r²SCAN run on amorphous InGaZnO4, Ga atom (bonded to 4 O; 3.61 Å from the defect) at interstitial H (charge -1; as H on metal; nearest metals Zn at 1.6 Å, Zn at 1.7 Å, Zn at 3.0 Å, Ga at 3.1 Å and Zn at 3.2 Å) (remark: not checked against measurements; a learned potential made the glass; usually not the lowest form at this charge; without the cell's charged background, about 0.2 eV higher per unit of positive charge; with the core hole its sign may differ) finished: initial-state Ga 1s core-level shift (CLS) from the mean Ga binding energy in the defect-free film = -0.15 eV, initial-state Ga 1s core-level binding energy shift relative to the same atom in the defect-free structure = -0.20 eV
r²SCAN run on amorphous In-Ga-Zn oxide (In:Ga:Zn = 4:2:3), Ga atom (bonded to 5 O; to 4 O without the defect; 3.95 Å from the defect) at an O vacancy holding two H (charge +2; as one H on metal and a hydroxyl; the missing O was bonded to 1 In, 1 Ga and 2 Zn; nearest metals Ga at 1.8 Å, Zn at 2.1 Å, In at 2.5 Å, Zn at 2.9 Å and Zn at 3.5 Å) (remark: not checked against measurements; a learned potential made the glass; without the cell's charged background, about 0.2 eV higher per unit of positive charge; with the core hole its sign may differ) finished: initial-state Ga 1s core-level shift (CLS) from the mean Ga binding energy in the defect-free film = 0.14 eV, initial-state Ga 1s core-level binding energy shift relative to the same atom in the defect-free structure = -0.03 eV
r²SCAN run on amorphous indium gallium zinc oxide with an atomic ratio of In:Ga:Zn = 1:3:2, Ga atom (bonded to 4 O; 3.92 Å from the defect) at interstitial H (charge -1; as H on metal; nearest metals Zn at 1.9 Å, In at 1.9 Å, Ga at 2.6 Å, In at 2.8 Å and Zn at 2.8 Å) (remark: not checked against measurements; a learned potential made the glass; usually not the lowest form at this charge; includes a lasting rearrangement of the glass; without the cell's charged background, about 0.2 eV higher per unit of positive charge; with the core hole its sign may differ) finished: initial-state Ga 1s core-level shift (CLS) from the mean Ga binding energy in the defect-free film = -0.28 eV, initial-state Ga 1s core-level binding energy shift relative to the same atom in the defect-free structure = -0.03 eV
r²SCAN run on amorphous Ga-Zn oxide (Ga:Zn = 1:5), Ga atom (with a share of the trapped electrons; neighbours O at 1.84, 1.89 and 1.95 Å; nearest metal Zn at 2.34 Å; 2.46 Å from the defect) at an O vacancy holding one H (charge -1; as H on metal; the missing O was bonded to 2 Ga and 1 Zn; nearest metals Ga at 1.7 Å, Zn at 1.8 Å, Ga at 2.5 Å, Zn at 3.1 Å and Zn at 3.3 Å) (remark: not checked against measurements; a learned potential made the glass; metals trap two of the electrons, and in HSE06 such forms are almost never as stable as charge +1; without the cell's charged background, about 0.2 eV higher per unit of positive charge; with the core hole its sign may differ) finished: initial-state Ga 1s core-level shift (CLS) from the mean Ga binding energy in the defect-free film = 0.05 eV, initial-state Ga 1s core-level binding energy shift relative to the same atom in the defect-free structure = 0.02 eV
r²SCAN run on non-crystalline Ga2O3, Ga atom (bonded to 4 O; 3.45 Å from the defect) at an O vacancy holding one H (charge -1; as H on metal; the missing O was bonded to 3 Ga; nearest metals Ga at 1.5 Å, Ga at 1.7 Å, Ga at 2.2 Å, Ga at 2.9 Å and Ga at 3.4 Å) (remark: not checked against measurements; a learned potential made the glass; metals trap two of the electrons, and in HSE06 such forms are almost never as stable as charge +1; includes a lasting rearrangement of the glass; without the cell's charged background, about 0.2 eV higher per unit of positive charge; with the core hole its sign may differ) finished: initial-state Ga 1s core-level shift (CLS) from the mean Ga binding energy in the defect-free film = -0.22 eV, initial-state Ga 1s core-level binding energy shift relative to the same atom in the defect-free structure = -0.35 eV
r²SCAN run on amorphous In-Ga-Zn oxide (In:Ga:Zn = 1:4:1), Ga atom (bonded to 4 O; 2.54 Å from the defect) at interstitial H (charge -1; as a hydroxyl; nearest metals Ga at 2.4 Å, Ga at 2.5 Å, Ga at 2.9 Å, In at 3.1 Å and Ga at 3.3 Å) (remark: not checked against measurements; a learned potential made the glass; metals trap two of the electrons, and in HSE06 such forms are almost never as stable as charge +1; without the cell's charged background, about 0.2 eV higher per unit of positive charge; with the core hole its sign may differ) finished: initial-state Ga 1s core-level shift (CLS) from the mean Ga binding energy in the defect-free film = -0.39 eV, initial-state Ga 1s core-level binding energy shift relative to the same atom in the defect-free structure = -0.08 eV
r²SCAN run on amorphous In-Ga oxide (In:Ga = 1:1), Ga atom (bonded to 5 O; 3.42 Å from the defect) at an O vacancy (charge +2; the missing O was bonded to 2 In and 1 Ga; nearest metals In at 2.2 Å, In at 2.4 Å, Ga at 2.8 Å, Ga at 3.1 Å and Ga at 3.4 Å) (remark: not checked against measurements; a learned potential made the glass; includes a lasting rearrangement of the glass; without the cell's charged background, about 0.2 eV higher per unit of positive charge; with the core hole its sign may differ) finished: initial-state Ga 1s core-level shift (CLS) from the mean Ga binding energy in the defect-free film = 0.25 eV, initial-state Ga 1s core-level binding energy shift relative to the same atom in the defect-free structure = -0.20 eV
r²SCAN run on amorphous In-Ga-Zn oxide (In:Ga:Zn = 1:1:2), Ga atom (bonded to 4 O; 2.71 Å from the defect) at interstitial H (charge -1; as a hydroxyl; nearest metals Zn at 2.4 Å, Ga at 2.6 Å, Ga at 2.7 Å, Zn at 3.0 Å and Ga at 3.0 Å) (remark: not checked against measurements; a learned potential made the glass; metals trap two of the electrons, and in HSE06 such forms are almost never as stable as charge +1; without the cell's charged background, about 0.2 eV higher per unit of positive charge; with the core hole its sign may differ) finished: initial-state Ga 1s core-level shift (CLS) from the mean Ga binding energy in the defect-free film = -0.27 eV, initial-state Ga 1s core-level binding energy shift relative to the same atom in the defect-free structure = 0.09 eV
r²SCAN run on amorphous indium gallium zinc oxide with an atomic ratio of In:Ga:Zn = 1:1:4, Ga atom (bonded to 4 O; 3.47 Å from the defect) at an O vacancy (charge 0; the missing O was bonded to 2 Ga and 1 Zn; nearest metals Ga at 1.4 Å, Ga at 1.6 Å, Zn at 1.7 Å, Ga at 3.1 Å and Ga at 3.5 Å) (remark: not checked against measurements; a learned potential made the glass; with the core hole its sign may differ) finished: initial-state Ga 1s core-level shift (CLS) from the mean Ga binding energy in the defect-free film = 0.30 eV, initial-state Ga 1s core-level binding energy shift relative to the same atom in the defect-free structure = -0.03 eV
r²SCAN run on amorphous indium gallium zinc oxide with an atomic ratio of In:Ga:Zn = 2:1:1, Ga atom (bonded to 4 O; 3.85 Å from the defect) at an O vacancy (charge +2; the missing O was bonded to 3 In and 1 Zn; nearest metals Zn at 2.1 Å, In at 2.2 Å, In at 2.8 Å, In at 2.9 Å and Ga at 3.1 Å) (remark: not checked against measurements; a learned potential made the glass; includes a lasting rearrangement of the glass; without the cell's charged background, about 0.2 eV higher per unit of positive charge; with the core hole its sign may differ) finished: initial-state Ga 1s core-level shift (CLS) from the mean Ga binding energy in the defect-free film = 0.32 eV, initial-state Ga 1s core-level binding energy shift relative to the same atom in the defect-free structure = 0.42 eV
r²SCAN run on amorphous indium gallium zinc oxide with an atomic ratio of In:Ga:Zn = 2:2:1, Ga atom (bonded to 4 O; 2.59 Å from the defect) at interstitial H (charge -1; as H on metal; nearest metals In at 2.0 Å, Ga at 2.1 Å, In at 2.2 Å, Ga at 2.6 Å and Ga at 3.0 Å) (remark: not checked against measurements; a learned potential made the glass; usually not the lowest form at this charge; without the cell's charged background, about 0.2 eV higher per unit of positive charge; with the core hole its sign may differ) finished: initial-state Ga 1s core-level shift (CLS) from the mean Ga binding energy in the defect-free film = 0.10 eV, initial-state Ga 1s core-level binding energy shift relative to the same atom in the defect-free structure = -0.03 eV
r²SCAN run on amorphous In-Ga-Zn oxide (In:Ga:Zn = 3:1:2), Ga atom (bonded to 4 O; 3.35 Å from the defect) at an O vacancy holding one H (charge +1; as H on metal; the missing O was bonded to 4 In; nearest metals In at 2.1 Å, In at 2.3 Å, In at 2.3 Å, In at 2.5 Å and Ga at 3.5 Å) (remark: not checked against measurements; a learned potential made the glass; without the cell's charged background, about 0.2 eV higher per unit of positive charge; with the core hole its sign may differ) finished: initial-state Ga 1s core-level shift (CLS) from the mean Ga binding energy in the defect-free film = 0.07 eV, initial-state Ga 1s core-level binding energy shift relative to the same atom in the defect-free structure = 0.05 eV
r²SCAN run on amorphous In-Ga-Zn oxide (In:Ga:Zn = 5:1:6), Ga atom (bonded to 4 O; 3.24 Å from the defect) at an O vacancy (charge +2; the missing O was bonded to 2 In and 2 Zn; nearest metals Zn at 2.3 Å, In at 2.4 Å, Zn at 2.5 Å, In at 2.6 Å and Zn at 3.0 Å) (remark: not checked against measurements; a learned potential made the glass; without the cell's charged background, about 0.2 eV higher per unit of positive charge; with the core hole its sign may differ) finished: initial-state Ga 1s core-level shift (CLS) from the mean Ga binding energy in the defect-free film = 0.23 eV, initial-state Ga 1s core-level binding energy shift relative to the same atom in the defect-free structure = 0.22 eV
r²SCAN run on amorphous In-Ga-Zn oxide (In:Ga:Zn = 1:2:1), Ga atom (bonded to 4 O; 2.95 Å from the defect) at an O vacancy holding one H (charge -1; as H on metal; the missing O was bonded to 1 In, 1 Ga and 1 Zn; nearest metals Ga at 1.7 Å, In at 2.1 Å, Zn at 2.5 Å, Ga at 2.9 Å and Ga at 3.1 Å) (remark: not checked against measurements; a learned potential made the glass; it may ionize in a larger cell; metals trap two of the electrons, and in HSE06 such forms are almost never as stable as charge +1; without the cell's charged background, about 0.2 eV higher per unit of positive charge; with the core hole its sign may differ) finished: initial-state Ga 1s core-level shift (CLS) from the mean Ga binding energy in the defect-free film = -0.08 eV, initial-state Ga 1s core-level binding energy shift relative to the same atom in the defect-free structure = -0.15 eV
r²SCAN run on amorphous Ga-Zn oxide (Ga:Zn = 5:1), Ga atom (bonded to 4 O; to 5 O without the defect; 2.23 Å from the defect) at an O vacancy (charge +2; the missing O was bonded to 2 Ga and 2 Zn; nearest metals Ga at 2.2 Å, Ga at 2.4 Å, Zn at 2.5 Å, Zn at 2.7 Å and Ga at 3.0 Å) (remark: not checked against measurements; a learned potential made the glass; includes a lasting rearrangement of the glass; without the cell's charged background, about 0.2 eV higher per unit of positive charge; with the core hole its sign may differ) finished: initial-state Ga 1s core-level shift (CLS) from the mean Ga binding energy in the defect-free film = 1.00 eV, initial-state Ga 1s core-level binding energy shift relative to the same atom in the defect-free structure = 0.45 eV
r²SCAN run on amorphous ternary oxide containing gallium and zinc in a mole ratio of 2 to 1, Ga atom (bonded to 4 O; 3.31 Å from the defect) at an O vacancy holding one H (charge +1; as H on metal; the missing O was bonded to 3 Ga; nearest metals Ga at 1.8 Å, Ga at 2.0 Å, Ga at 2.3 Å, Ga at 3.3 Å and Zn at 3.4 Å) (remark: not checked against measurements; a learned potential made the glass; without the cell's charged background, about 0.2 eV higher per unit of positive charge; with the core hole its sign may differ) finished: initial-state Ga 1s core-level shift (CLS) from the mean Ga binding energy in the defect-free film = 0.31 eV, initial-state Ga 1s core-level binding energy shift relative to the same atom in the defect-free structure = 0.15 eV
r²SCAN run on amorphous In-Ga oxide (In:Ga = 2:1), Ga atom (bonded to 4 O; 3.52 Å from the defect) at interstitial H (charge -1; as a hydroxyl; nearest metals Ga at 2.3 Å, In at 2.6 Å, Ga at 2.7 Å, In at 3.0 Å and Ga at 3.5 Å) (remark: not checked against measurements; a learned potential made the glass; it may ionize in a larger cell; metals trap two of the electrons, and in HSE06 such forms are almost never as stable as charge +1; includes a lasting rearrangement of the glass; without the cell's charged background, about 0.2 eV higher per unit of positive charge; with the core hole its sign may differ) finished: initial-state Ga 1s core-level shift (CLS) from the mean Ga binding energy in the defect-free film = 0.10 eV, initial-state Ga 1s core-level binding energy shift relative to the same atom in the defect-free structure = 0.00 eV